Computed values

formula; space group; system; method; remark; result
Co2Ni5In; I4/mmm; -; r²SCAN; the magnetic order is undecided; "largest local moment 2.07 Bohr magnetons; magnetization 0.80 T; absolute spin polarisation at the Fermi level 52 %; energy of the lowest non-ferromagnetic order relative to the ferromagnetic state 4 meV per magnetic atom"
Ca2Ni5O12; P-1; -; r²SCAN+U; -; average volume per atom 11 Å^3/atom
Y4Ir2CuAg; P4/mmm; -; r²SCAN; -; bulk modulus 106 GPa
Cs2S; I4/mcm; (211)-oriented surface; r²SCAN+rVV10; -; IP 2.3 eV
Cs2TeO3; P321; -; HSE06; -; "calculated minimum direct energy gap 4.87 eV; calculated band gap with SOC 4.71 eV"
K2CaSi4O10; P-1; -; r²SCAN+rVV10; -; E_f -3.0 eV atom⁻¹
Cu3W2O8; P-1; -; HSE06; -; calculated minimum direct energy gap 1.64 eV
CaBi7Cu7TcO8Se8; Pm; -; r²SCAN; -; "largest local moment 2.82 Bohr magnetons; magnetization 0.00 T; energy of the lowest non-ferromagnetic order relative to the ferromagnetic state -44 meV per magnetic atom"
Co2ZrO6; Pbcn; -; HSE06; -; calculated energy gap 1.1 eV
GeN; P3m1; -; r²SCAN; -; "density ρ 4.92 g/cc; cohesive energy (E_coh) 4.29 eV atom⁻¹"
Heusler ScAu2In; -; -; r²SCAN; -; "density ρ 12.02 g/cc; ΔE vs. competing phases 17 meV per atom; cohesive energy (E_coh) 4.00 eV atom⁻¹; electronic DOS g(E_F) 0.43 per eV per atom"
SnGe2O6; P42/mnm; -; HSE06; -; "calculated minimum direct energy gap 3.21 eV; calculated band gap with SOC 3.22 eV"